a pair of neutral Co and Hf atoms in vacuum (lowest of the calculated electronic states) was studied in scalar-relativistic r2SCAN, where its energy of the next electron configuration found above the lowest at 0.3 Å separation equals 0.89 eV, its energy of the next electron configuration found above the lowest at 0.4 Å separation equals 0.58 eV, its energy of the next electron configuration found above the lowest at 0.45 Å separation equals 0.17 eV, its energy of the next electron configuration found above the lowest at 0.5 Å separation equals 0.13 eV, its energy of the next electron configuration found above the lowest at 0.6 Å separation equals 0.16 eV and its energy of the next electron configuration found above the lowest at 0.7 Å separation equals 0.66 eV.

Within scalar-relativistic r2SCAN, a pair of neutral Al and Au atoms in vacuum (lowest of the calculated electronic states) is found to have an energy of the next electron configuration found above the lowest at 0.3 Å separation of 0.32 eV, an energy of the next electron configuration found above the lowest at 0.35 Å separation of 0.50 eV, an energy of the next electron configuration found above the lowest at 0.5 Å separation of 0.52 eV, an energy of the next electron configuration found above the lowest at 0.6 Å separation of 0.15 eV, an energy of the next electron configuration found above the lowest at 0.7 Å separation of 0.36 eV and an energy of the next electron configuration found above the lowest at 0.8 Å separation of 0.34 eV.

a pair of neutral Mo and Pt atoms in vacuum (lowest of the calculated electronic states) was studied in scalar-relativistic r2SCAN, where its energy of the next electron configuration found above the lowest at 1.5 Å separation equals 0.33 eV, its energy of the next electron configuration found above the lowest at 1.6 Å separation equals 0.06 eV, its energy of the next electron configuration found above the lowest at 1.8 Å separation equals 0.66 eV, its energy of the next electron configuration found above the lowest at 2 Å separation equals 0.47 eV and its energy of the next electron configuration found above the lowest at 2.2 Å separation equals 0.26 eV.

an isolated pair of neutral B and W atoms (lowest electronic state found) was studied in scalar-relativistic r2SCAN, where its energy of the next electron configuration found above the lowest at 0.15 Å separation equals 0.84 eV, its energy of the next electron configuration found above the lowest at 0.2 Å separation equals 0.26 eV, its energy of the next electron configuration found above the lowest at 0.25 Å separation equals 0.35 eV, its energy of the next electron configuration found above the lowest at 0.6 Å separation equals 0.69 eV, its energy of the next electron configuration found above the lowest at 0.7 Å separation equals 0.15 eV and its energy of the next electron configuration found above the lowest at 0.8 Å separation equals 0.26 eV.

an isolated pair of neutral Ar and Br atoms (lowest electronic state found) was studied in scalar-relativistic r2SCAN, where its energy of the next electron configuration found above the lowest at 0.8 Å separation equals 0.86 eV, its energy of the next electron configuration found above the lowest at 1 Å separation equals 0.43 eV, its energy of the next electron configuration found above the lowest at 1.1 Å separation equals 0.55 eV, its energy of the next electron configuration found above the lowest at 1.2 Å separation equals 0.94 eV, its energy of the next electron configuration found above the lowest at 2.6 Å separation equals 0.77 eV and its energy of the next electron configuration found above the lowest at 2.8 Å separation equals 0.45 eV.

Within scalar-relativistic r2SCAN, a pair of neutral He and Pb atoms in vacuum (lowest of the calculated electronic states) is found to have an energy of the next electron configuration found above the lowest at 0.1 Å separation of 0.43 eV, an energy of the next electron configuration found above the lowest at 0.125 Å separation of 0.56 eV, an energy of the next electron configuration found above the lowest at 0.15 Å separation of 0.69 eV, an energy of the next electron configuration found above the lowest at 0.2 Å separation of 0.77 eV, an energy of the next electron configuration found above the lowest at 0.25 Å separation of 0.88 eV and an energy of the next electron configuration found above the lowest at 2.2 Å separation of 0.90 eV.

Within scalar-relativistic r2SCAN, a pair of neutral Ne and Sb atoms in vacuum (lowest of the calculated electronic states) is found to have an energy of the next electron configuration found above the lowest at 0.2 Å separation of 0.19 eV, an energy of the next electron configuration found above the lowest at 0.25 Å separation of 0.20 eV, an energy of the next electron configuration found above the lowest at 1.6 Å separation of 0.89 eV, an energy of the next electron configuration found above the lowest at 1.8 Å separation of 0.42 eV, an energy of the next electron configuration found above the lowest at 2 Å separation of 0.15 eV and an energy of the next electron configuration found above the lowest at 2.2 Å separation of 0.65 eV.

a pair of neutral Y and Bi atoms in vacuum (lowest of the calculated electronic states) was studied in scalar-relativistic r2SCAN, where its energy of the next electron configuration found above the lowest at 2.4 Å separation equals 0.62 eV and its energy of the next electron configuration found above the lowest at 2.6 Å separation equals 0.39 eV.